At the DFT (r2SCAN) level, CaPtZn2Ge (calcium platinum zinc germanide) [Imm2] shows a PDOS(EF) of calcium 3d orbitals per eV per atom of Ca of 0.46, a PDOS(EF) of platinum 5d orbitals per eV per atom of Pt of 0.37, a PDOS(EF) of zinc 3d orbitals per eV per atom of Zn of 0.014, a PDOS(EF) of germanium 4s orbitals per eV per atom of Ge of 0.043 and a PDOS(EF) of germanium 4p orbitals per eV per atom of Ge of 0.57.

At the DFT (r2SCAN) level, ThIrSi3 [I4mm] shows a PDOS(EF) of thorium 6d orbitals per eV per atom of Th of 0.44, a PDOS(EF) of thorium 5f orbitals per eV per atom of Th of 0.30, a PDOS(EF) of iridium 5d orbitals per eV per atom of Ir of 0.23 and a PDOS(EF) of silicon 3p orbitals per eV per atom of Si of 0.18.

According to DFT (r2SCAN), Ag6SeF5 [C2/m] has a PDOS(EF) of silver 4d orbitals per eV per atom of Ag of 0.48, a PDOS(EF) of selenium 4p orbitals per eV per atom of Se of 1.88 and a PDOS(EF) of fluorine 2p orbitals per eV per atom of F of 0.19.

According to DFT (r2SCAN), ZnGa intermetallic [P4/mmm] has a PDOS(EF) of zinc 3d orbitals per eV per atom of Zn of 0.012, a PDOS(EF) of gallium 4s orbitals per eV per atom of Ga of 0.12 and a PDOS(EF) of gallium 4p orbitals per eV per atom of Ga of 0.31.

At the DFT (r2SCAN) level, LaMg8Ni4 [I4/mmm] shows a PDOS(EF) of lanthanum 5d orbitals per eV per atom of La of 1.80, a PDOS(EF) of lanthanum 4f orbitals per eV per atom of La of 0.083 and a PDOS(EF) of nickel 3d orbitals per eV per atom of Ni of 0.56.

According to DFT (r2SCAN), La5Cu2Ag intermetallic [I4/mcm] has a PDOS(EF) of lanthanum 5d orbitals per eV per atom of La of 1.29, a PDOS(EF) of lanthanum 4f orbitals per eV per atom of La of 0.13, a PDOS(EF) of copper 3d orbitals per eV per atom of Cu of 0.11 and a PDOS(EF) of silver 4d orbitals per eV per atom of Ag of 0.066.

According to DFT (r2SCAN), BaLa2Ni4Ga2 intermetallic [C2/m] has a PDOS(EF) of barium 5d orbitals per eV per atom of Ba of 0.46, a PDOS(EF) of lanthanum 5d orbitals per eV per atom of La of 0.82, a PDOS(EF) of lanthanum 4f orbitals per eV per atom of La of 0.074, a PDOS(EF) of nickel 3d orbitals per eV per atom of Ni of 0.52, a PDOS(EF) of gallium 4s orbitals per eV per atom of Ga of 0.029 and a PDOS(EF) of gallium 4p orbitals per eV per atom of Ga of 0.56.

According to DFT (r2SCAN), La3Ag9Zn2 [Immm] has a PDOS(EF) of lanthanum 5d orbitals per eV per atom of La of 1.20, a PDOS(EF) of lanthanum 4f orbitals per eV per atom of La of 0.13, a PDOS(EF) of silver 4d orbitals per eV per atom of Ag of 0.037 and a PDOS(EF) of zinc 3d orbitals per eV per atom of Zn of 0.006.

At the DFT (r2SCAN) level, Hf5MnSn2 intermetallic [I4/mcm] shows a PDOS(EF) of hafnium 5d orbitals per eV per atom of Hf of 0.69, a PDOS(EF) of manganese 3d orbitals per eV per atom of Mn of 0.49, a PDOS(EF) of tin 5s orbitals per eV per atom of Sn of 0.012 and a PDOS(EF) of tin 5p orbitals per eV per atom of Sn of 0.12.

At the DFT (r2SCAN) level, Zr3ZnAl3 intermetallic [C2/m] shows a PDOS(EF) of zirconium 4d orbitals per eV per atom of Zr of 0.95, a PDOS(EF) of zinc 3d orbitals per eV per atom of Zn of 0.019 and a PDOS(EF) of aluminum 3p orbitals per eV per atom of Al of 0.21.

According to DFT (r2SCAN), Zr3Pd4Ge4 (zirconium palladium germanide) [Immm] has a PDOS(EF) of zirconium 4d orbitals per eV per atom of Zr of 0.35, a PDOS(EF) of palladium 4d orbitals per eV per atom of Pd of 0.16, a PDOS(EF) of germanium 4s orbitals per eV per atom of Ge of 0.013 and a PDOS(EF) of germanium 4p orbitals per eV per atom of Ge of 0.15.

At the DFT (r2SCAN) level, La4RuAu3 [Pm] shows a PDOS(EF) of lanthanum 5d orbitals per eV per atom of La of 0.98, a PDOS(EF) of lanthanum 4f orbitals per eV per atom of La of 0.088, a PDOS(EF) of ruthenium 4d orbitals per eV per atom of Ru of 0.30 and a PDOS(EF) of gold 5d orbitals per eV per atom of Au of 0.054.

According to DFT (r2SCAN), Nb3In intermetallic [P4/mmm] has a PDOS(EF) of niobium 4d orbitals per eV per atom of Nb of 0.58, a PDOS(EF) of indium 5s orbitals per eV per atom of In of 0.013 and a PDOS(EF) of indium 5p orbitals per eV per atom of In of 0.20.

According to DFT (r2SCAN), Ca2Au7Al12 intermetallic [P-3] has a PDOS(EF) of calcium 3d orbitals per eV per atom of Ca of 0.30, a PDOS(EF) of gold 5d orbitals per eV per atom of Au of 0.072 and a PDOS(EF) of aluminum 3p orbitals per eV per atom of Al of 0.34.

At the DFT (r2SCAN) level, LaAuAl4 intermetallic [Cmcm] shows a PDOS(EF) of lanthanum 5d orbitals per eV per atom of La of 0.38, a PDOS(EF) of lanthanum 4f orbitals per eV per atom of La of 0.10, a PDOS(EF) of gold 5d orbitals per eV per atom of Au of 0.053 and a PDOS(EF) of aluminum 3p orbitals per eV per atom of Al of 0.19.

According to DFT (r2SCAN), Ca2Pd2Sn3 [C2/m] has a PDOS(EF) of calcium 3d orbitals per eV per atom of Ca of 0.39, a PDOS(EF) of palladium 4d orbitals per eV per atom of Pd of 0.18, a PDOS(EF) of tin 5s orbitals per eV per atom of Sn of 0.053 and a PDOS(EF) of tin 5p orbitals per eV per atom of Sn of 0.40.

According to DFT (r2SCAN), LaAl8 intermetallic [I4/mmm] has a PDOS(EF) of lanthanum 5d orbitals per eV per atom of La of 0.58, a PDOS(EF) of lanthanum 4f orbitals per eV per atom of La of 0.19 and a PDOS(EF) of aluminum 3p orbitals per eV per atom of Al of 0.25.

At the DFT (r2SCAN) level, SmCo2Al8 intermetallic [Pbam] shows a PDOS(EF) of samarium 5d orbitals per eV per atom of Sm of 0.60, a PDOS(EF) of cobalt 3d orbitals per eV per atom of Co of 0.64 and a PDOS(EF) of aluminum 3p orbitals per eV per atom of Al of 0.18.

At the DFT (r2SCAN) level, Fe3Co3Si2 (iron cobalt silicide) [Pmmm] shows a PDOS(EF) of iron 3d orbitals per eV per atom of Fe of 0.24, a PDOS(EF) of cobalt 3d orbitals per eV per atom of Co of 0.22 and a PDOS(EF) of silicon 3p orbitals per eV per atom of Si of 0.18.

According to DFT (r2SCAN), YSc5Pd4 intermetallic [P4/mmm] has a PDOS(EF) of yttrium 4d orbitals per eV per atom of Y of 1.31, a PDOS(EF) of scandium 3d orbitals per eV per atom of Sc of 0.80 and a PDOS(EF) of palladium 4d orbitals per eV per atom of Pd of 0.18.

According to DFT (r2SCAN), BaLaZn4 intermetallic [Imm2] has a PDOS(EF) of barium 5d orbitals per eV per atom of Ba of 0.94, a PDOS(EF) of lanthanum 5d orbitals per eV per atom of La of 1.43, a PDOS(EF) of lanthanum 4f orbitals per eV per atom of La of 0.15 and a PDOS(EF) of zinc 3d orbitals per eV per atom of Zn of 0.008.

According to DFT (r2SCAN), PrNiB4 (praseodymium nickel boride) [I4/mmm] has a PDOS(EF) of praseodymium 5d orbitals per eV per atom of Pr of 0.45, a PDOS(EF) of nickel 3d orbitals per eV per atom of Ni of 0.71 and a PDOS(EF) of boron 2p orbitals per eV per atom of B of 0.15.

At the DFT (r2SCAN) level, La5Ni2 intermetallic [C2/c] shows a PDOS(EF) of lanthanum 5d orbitals per eV per atom of La of 1.04, a PDOS(EF) of lanthanum 4f orbitals per eV per atom of La of 0.11 and a PDOS(EF) of nickel 3d orbitals per eV per atom of Ni of 0.29.

At the DFT (r2SCAN) level, ScY3Si2C [Immm] shows a PDOS(EF) of yttrium 4d orbitals per eV per atom of Y of 0.095, a PDOS(EF) of scandium 3d orbitals per eV per atom of Sc of 0.067, a PDOS(EF) of silicon 3p orbitals per eV per atom of Si of 0.041 and a PDOS(EF) of carbon 2p orbitals per eV per atom of C of 0.026.